- isolated slab with 8 metal-atom layers built from bulk ferroelectric Pca21 ZrO₂ in the (101) orientation, c-axis polarization, per 37 Å² cell: 2 extra OH⁻ on the positive side, 2 extra H⁺ on the negative side: one-shot HSE06 on r2SCAN+rVV10 orbitals and geometries (remark: not checked against measurements; includes the effect of the field from its faces' net charge; the bare film is only metastable; it may have no barrier to the lower form; only metastable) ΔE per surface charge pair added by H₂O uptake, vs. the bare slab (negative if favorable) -1.820 eV
- isolated slab with 6 metal-atom layers built from bulk ferroelectric Pca21 HfO₂ in the (100) orientation, polar axis along c, 2 NH₃ adsorbed on each surface per 25 Å² cell: one-shot HSE06 on r2SCAN+rVV10 orbitals and geometries (remark: not checked against measurements; the bare film is only metastable; it may have no barrier to the lower form; only metastable) ΔE per adsorbed NH₃ with respect to the clean film (negative when adsorption is favored) -0.726 eV
- unsupported monoclinic θ-Al₂O₃(001) film (C2/m, 6 cation layers), (2×1) cell, 2 × (O replaced by 2 F) on each face per 34 Å² cell, indexed on a 11.8 × 2.9 × 5.6 Å cell: LDA on r2SCAN+rVV10 geometries (remark: not checked against measurements) formation energy of the F-substituted slab from the clean slab and HF with loss of H₂O, per O replaced by 2 F (negative if favourable) -3.063 eV
- (0001) slab in vacuum with 6 cation layers cleaved from bulk wurtzite ZnO (space group P6_3mc), (2×2) cell, Cl⁻(ads) on the + face, H⁺(ads) on the − face, 3 of each per 36 Å²: r2SCAN on r2SCAN+rVV10 geometries (remark: not checked against measurements; unsure, as the film's gap is nearly or fully closed in r2SCAN+rVV10; includes the effect of the field from its faces' net charge; the bare film is only metastable) ΔE per surface charge pair added by HCl uptake, vs. the bare slab (negative if favorable) -2.171 eV
- a free-standing (100) film of 6 cation layers cut from non-polar orthorhombic (Pbcn) Hf0.5Zr0.5O2, indexed on a 4.9 × 5.7 × 5.2 Å cell, Hf and Zr in alternate planes, with 1 × (O replaced by NH) on each face per 30 Å² cell: PBEsol on r2SCAN+rVV10 geometries (remark: not checked against measurements; the bare film is only metastable; it may have no barrier to the lower form; only metastable) E_sub per O replaced by NH (referenced to the clean slab, NH₃ consumed, H₂O formed, negative if favored) 1.047 eV